DFT results

When HI adsorbed on bare Co(0001) (coverage 1.19 per nm², intact) is calculated with rev-vdW-DF2 (remark: the same calculation in r2SCAN+rVV10 missed its lab check; at best metastable, as a reacted form is lower in r2SCAN+rVV10), the adsorption energy, negative when adsorption is favourable is -0.59 eV.
When SiH2 adsorbed on a free monolayer of MoS2 (coverage 0.72 per nm², intact) is calculated with r2SCAN+rVV10 (remark: not checked against measurements), the adsorption energy, negative when adsorption is favourable is -1.22 eV.
When BCl3 on Mo(111) is calculated with rev-vdW-DF2 (remark: this method missed its lab check), the surface binding energy of the adsorbate, E_b (negative if bound) is -2.58 eV and the energy of formation from HCl(g), BH3(g) and H2(g) is -4.99 eV.
When adsorbed O2 on TMS-capped α-cristobalite SiO2(101), 2.4 O-TMS/nm² and 2.4 OH/nm² (molecularly adsorbed at 0.61 per nm²) is calculated with RPBE-D3//r2SCAN+rVV10 (remark: not checked against measurements; one of several forms of this termination; at best metastable, as a reacted form is lower in r2SCAN+rVV10), the adsorption energy, negative when adsorption is favourable is -0.15 eV.
We ran rev-vdW-DF2//r2SCAN+rVV10 on acetic acid adsorbed on Si(110), with one H on each top Si atom (molecularly adsorbed at 0.80 per nm²) (remark: not checked against measurements; at best metastable, as a reacted form is lower in r2SCAN+rVV10) and found that its adsorption energy, negative when adsorption is favourable is -0.24 eV.
When HNMe2 adsorbed on amorphous Al2O3 with 7.2 OH per nm² (molecularly adsorbed at 0.90 per nm²) is calculated with RPA@PBEsol//r2SCAN+rVV10 (remark: not checked against measurements; one small patch, and a learned potential made the glass; the surface is metastable, as it has a lower form), the adsorption energy, negative when adsorption is favourable is -1.33 eV.
When TiCl4 adsorbed on TiN(111), with a full layer of F in the places of the next N (coverage 1.08 per nm², intact) is calculated with r2SCAN+rVV10 (remark: not checked against measurements; an idealized termination), the adsorption energy, negative when adsorption is favourable is -0.42 eV.
We ran HSE06-D3//r2SCAN+rVV10 on WF6 on fluorinated β-phase Ga2O3(010) with terminal and bridging F densities of 2.9 and 8.7 nm⁻² (molecularly adsorbed at 0.73 per nm²) (remark: not checked against measurements; the surface is metastable, as it has a lower form) and found that its adsorption energy, negative when adsorption is favourable is -0.83 eV.
When HNMe2 adsorbed on a free monolayer of WS2 (molecularly adsorbed at 0.72 per nm²) is calculated with ωB97M-V//r2SCAN+rVV10 (remark: not checked against measurements), the adsorption energy, negative when adsorption is favourable is -0.42 eV.
When adsorbed NH2 on the Si0.5Ge0.5(100)-2×1 surface with singly H-terminated dimers (one H per dimer atom) (molecularly adsorbed at 0.82 per nm²) is calculated with r2SCAN+rVV10 (remark: not checked against measurements; one random arrangement of the alloy; a bond of the surface opens), the adsorption energy, negative when adsorption is favourable is -1.89 eV.
We ran rev-vdW-DF2//r2SCAN+rVV10 on SiCl4 adsorbed on Ge(100)-(2×1), with one H on each dimer atom (coverage 0.78 per nm², intact) (remark: not checked against measurements) and found that its adsorption energy, negative when adsorption is favourable is -0.29 eV.
When Hf(OtBu)4 adsorbed on bare W(110) (molecularly adsorbed at 0.67 per nm²) is calculated with rev-vdW-DF2 (remark: the same calculation in r2SCAN+rVV10 missed its lab check), the adsorption energy, negative when adsorption is favourable is -2.73 eV.
When Ni(CO)4/NiAl(110) with mixed Al/Ni termination is calculated with RPBE//rev-vdW-DF2 (remark: the same calculation in rev-vdW-DF2 missed its lab check), the surface binding energy of the adsorbate, E_b (negative if bound) is 0.63 eV and the energy of formation from Ni(s), CH4(g), H2O(g) and H2(g) is 8.85 eV.
We ran rev-vdW-DF2 on 3-hexyne adsorbed on bare Ru(0001) (molecularly adsorbed at 0.99 per nm²) (remark: the same calculation in r2SCAN+rVV10 missed its lab check) and found that its adsorption energy, negative when adsorption is favourable is -3.23 eV.
When Cu(dmap)2 adsorbed on Al-terminated θ-CuAl2(001) precovered with 1.6 dmap per nm² (1.83 nm² cell, dmap: 1-dimethylamino-2-propoxide) is calculated with rev-vdW-DF2 (remark: this method missed its lab check on clean surfaces; the layer rearranges into a higher form than its reference, and a lower one may exist), the surface binding energy of the adsorbate, E_b (negative if bound) is -3.39 eV and the adsorption energy relative to that on the clean surface (positive = destabilized) is 1.20 eV.
We ran r2SCAN+rVV10 on CH4 adsorbed on the β-Si3N4(0001) surface bearing 6.0 F and 6.0 NH groups per nm² (molecularly adsorbed at 0.67 per nm²) (remark: not checked against measurements) and found that its adsorption energy, negative when adsorption is favourable is -0.19 eV.